{"formula": "otherwise H-saturated Si(110)", "case": "reaction GeCl2(g) → GeCl2* (addition to dangling bonds; the Ge atom bridges the two sites) at two bonded surface atoms (bare Si and bare Si), 1.25 nm² simulation cell", "xc": "rev-vdW-DF2//r²SCAN+rVV10", "remark": "not checked against measurements; one of the step's bonds has already formed", "adsorption energy before reaction, E(adsorbed) − E(separated) [eV]": -0.88}
{"formula": "α-quartz SiO2(10-10) with 7.6 vicinal silanols per nm²", "case": "etch step (*O)3Si(OH) + HCl(g) → (*O)3SiCl + H2O(g) (HCl replacing OH), lateral cell size: 1.31 nm²", "xc": "HSE06-D3(BJ)//r²SCAN+rVV10 with a CCSD(T) cluster correction", "remark": "not checked against measurements", "E_ads = E(surface + reactant) − E(surface) − E(reactant) [eV]": -0.41, "reaction energy ΔE_r (free reactants → free products) [eV]": 0.62, "energy of reaction from infinitely separated reactants to surface-bound products prior to desorption [eV]": 0.00, "E_des of the gaseous product [eV]": 0.62}